formula & theory & result \\
\hline
monoclinic InTaO$_4$(010)/rhombohedral InBO$_3$(10$\bar{1}$1) & r2SCAN+rVV10 with HSE06 band edges & valence offset (film less substrate) 0.308 eV; conduction offset (film less substrate) 0.908 eV \\
face-centered cubic Pt(111) deposited on α-Ti$_3$AlC$_2$(0001), lattice match 2 & r2SCAN+rVV10 & work of separation 6.19 J/m²; shortest distance across 2.46 Å; contact potential 0.975 eV \\